{"formula": "monoclinic Ag2InGaGeO6", "sg": "C2", "xc": "Hartree-Fock", "remark": "doubtful: it includes the strain energy of another functional's geometry", "ΔE_mix vs. C2/m Ag2In2GeO6 and C2/m Ag2Ga2GeO6 [meV/atom]": 18.54}